Calculated properties

Crystal, Symmetry, System, Theory, Remark, Result
CdIn5Al2Sb8, C2, close pair, DFT-r2SCAN, -, minimum Cd–Cd separation 4.539 Å
ordered PbS0.4Se0.6, "Immm, #71", -, DFT-r2SCAN, -, mean atomic volume 28 Å^3/atom
NbCo3, -, "(0001) film, about 14 Å thick, with Cu for the outermost Co", DFT-r2SCAN, -, average DOS within approximately ±0.2 eV of the Fermi level 0.450 states/eV per atom; spin polarisation in the vicinity of the Fermi level -34.32 %; highest spin moment of any atom 0.813 Bohr magnetons
(101)-oriented TaMoVO6 surface, "P-421m, #113", slab thickness = 8.3 Å, DFT-PBEsol, -, valence band maximum below the vacuum level 4.8 eV
HfTi2AlN, Cmcm, "(110) surface, 6.0 Å film", DFT-PBEsol, -, specific surface energy 2.5 J m-2
Mo2WNb3, -, "(010)-cut slab, t_film ≈ 8 Å, surface ∥ parent {100}_tet, Cu replacing the outermost Mo", DFT-r2SCAN, -, average DOS within approximately ±0.2 eV of the Fermi level 0.851 states/eV per atom
BaMgO2, Pnma, "(001) surface, 6.0 Å film", DFT-r2SCAN, -, specific surface energy 0.9 J m-2
(110)-oriented CoMgAs surface, "Pnma, #62", slab thickness = 6.7 Å, DFT-PBEsol, -, total magnetic moment per atom 0.1 Bohr magnetons per atom
FeCo2, R3m, "neutral Co-on-Fe antisite (6-fold site), 24-atom cell, Fe-rich", GAM, doubtful: it includes the strain energy of another functional's geometry, E_form -0.4 eV
UOTe (uranium oxide telluride), "P4/nmm, #129", "Cl on the O site, substituted fraction x = 1/8", HSE03, -, total magnetic moment per cell 17 Bohr magnetons; highest spin moment of any atom 1.783 Bohr magnetons
Ta2MoSi2, P4/mbm, "Ge substituting for Si, 1 in 12", DFT-HSE06, -, average DOS within approximately ±0.4 eV of the Fermi level 0.442 states/eV per atom
Sc3Ta2NbC6, C2/m, "(010) surface, 9.5 Å film", DFT-r2SCAN, -, E_vac − EF 3.5 eV